Within RPBE, a F interstitial defect (Fᵢ) in Ni (Fm-3m, cubic) (ferromagnetic state, most favorable site, F–Ni coordination number 4) is found to have a shortest F-Ni distance of 1.90 Å and a distance of F from the nearest ideal Ni site of 1.54 Å.